Computed values

* NbWMo2Rh2 (space group No. 44): DFT-HSE06 enthalpy of formation 0.0 eV/atom
* A15 Nb3Te: PET-OMAD-S (machine-learned potential) enthalpy of formation -0.2 eV/atom
* Sc5Hf3C8 (space group No. 166): DFT-r2SCAN enthalpy of formation -0.7 eV/atom
* Si5Se6 (space group No. 12): DFT-HSE06 (remark: doubtful: it includes the strain energy of another functional's geometry) enthalpy of formation 0.0 eV/atom
* LaPt2Pb2 (space group P4/nmm): LAK (remark: doubtful: it includes the strain energy of another functional's geometry) enthalpy of formation -0.5 eV/atom
* CoIr5Si3 (space group No. 119): DFT-r2SCAN (remark: doubtful) enthalpy of formation -0.5 eV/atom
* Sr4CoNi3Ga8 (space group Cm): DFT-r2SCAN enthalpy of formation -0.4 eV/atom
* NaSnSb (space group No. 186): PBEsol+SOC (remark: doubtful: it includes the strain energy of another functional's geometry) enthalpy of formation -0.2 eV/atom
* Mo3Si5C8 (space group No. 156): MACE-MPA-0 (machine-learned potential) enthalpy of formation 0.0 eV/atom
* Li2ZnSiS2Te2 (space group C2): DFT (LDA) (remark: doubtful: it includes the strain energy of another functional's geometry) enthalpy of formation -0.8 eV/atom
* Ta2ReS2Se4 (space group No. 156): RPA@r2SCAN enthalpy of formation -0.7 eV/atom
* CoPd2Ni2 (space group No. 107): DFT-HSE06 (remark: doubtful: it includes the strain energy of another functional's geometry) enthalpy of formation -0.1 eV/atom
* Li3LuAs2 (space group P-3m1): vdW-DF-cx (remark: doubtful: it includes the strain energy of another functional's geometry) enthalpy of formation -1.0 eV/atom
* Cd2Zn2SeTe3 (space group No. 42): DFT-PBEsol enthalpy of formation -0.4 eV/atom
* SiGeO4 (space group Cmmm): DFT-r2SCAN enthalpy of formation -2.4 eV/atom
* Fe2CuPdTe8 (space group No. 12): MACE-MPA-0 (machine-learned potential) enthalpy of formation -0.2 eV/atom